First-principles data

* interface of germanium with Ge0.03125Si0.96875, pseudomorphic on Si(001): HSE06 + SOC conduction band offset of Ge0.03125Si0.96875 with respect to Ge -0.385 eV, valence band offset of Ge with respect to Ge0.03125Si0.96875 1.027 eV, calculated Eg(Ge) 0.455 eV, calculated Eg(Si0.96875Ge0.03125) 1.097 eV
* boron phosphide (110) deposited on germanium(110): r2SCAN+rVV10 with HSE06 band edges valence band offset of BP with respect to Ge -0.82 eV, conduction band offset of BP with respect to Ge 0.46 eV
* interface of Ga0.9375Al0.0625N with Al0.8125In0.1875N, pseudomorphic on GaN(10−10): HSE06 + SOC conduction band offset of Al0.8125In0.1875N with respect to Ga0.9375Al0.0625N 0.158 eV, calculated Eg(Al0.0625Ga0.9375N) 3.323 eV, calculated Eg(In0.1875Al0.8125N) 3.589 eV
* Ni2Ge on GaAs(110): r2SCAN specific interfacial energy 1.03 J/m2
* interstitial Cl at the type-A NiSi2(111)/Si(111) interface, 1.95×10¹⁴ per cm²: HSE06 (remark: another sort of site lies lower; an idealized interface; the same calculation in r2SCAN failed its lab check) electron SBH 0.72 eV, p-type Schottky barrier height 0.43 eV
* a-Ga0.7La0.3O1.5/4H-SiC: r2SCAN with hybrid band edges (remark: a learned potential made the glass) valence-edge offset (barrier for holes from 4H-SiC into Ga0.7La0.3O1.5) 2.165 eV
* crystalline tantalum carbide/a-HfO2 interface, with 7 interfacial O atoms per nm²: r2SCAN (remark: a learned potential made the glass) separated-electrode WF 5.502 eV
* distrontium germanide (010) grown on KNdTe2(0001): r2SCAN+rVV10 work per unit area to separate the interface into two free surfaces 0.42 J/m2, smallest cross-interface atomic separation 3.26 angstrom, interface dipole Δ 2.23 eV
* interface of Al0.375In0.625P with Ga0.8125Al0.1875As, pseudomorphic on GaAs(001): HSE06 + SOC conduction band offset of Ga0.8125Al0.1875As with respect to Al0.375In0.625P -0.145 eV, valence band offset of Al0.375In0.625P with respect to Ga0.8125Al0.1875As -0.506 eV, calculated Eg(In0.625Al0.375P) 2.185 eV, calculated Eg(Al0.1875Ga0.8125As) 1.534 eV
* a-Ca0.6Ti0.4O1.4/gallium nitride: r2SCAN with hybrid band edges (remark: a learned potential made the glass) valence-edge offset (barrier for holes from GaN into Ca0.6Ti0.4O1.4) 1.229 eV
* I4/mmm VNi3(101) on P21/c Sr2B2O5(001): r2SCAN+rVV10 smallest cross-interface atomic separation 1.97 angstrom, interface dipole Δ 2.47 eV
* Si→Al substitution at the NiSi(101)/Si(111) junction interface, 1.95×10¹⁴ per cm²: r2SCAN (remark: an idealized interface; this method failed its lab check) segregation energy relative to bulk silicon -1.53 eV, impurity segregation energy (interface minus bulk NiSi) -0.31 eV, transfer energy from bulk Si to bulk NiSi -1.22 eV, Schottky barrier height change for electrons relative to the clean interface 0.02 eV